Calculated properties

Task: estimate the r2SCAN meta-GGA result for Mg2ScNbO6 (No. 12).
Answer: average nearest-neighbor distance at the 5-coordinate Mg site 2.120 Å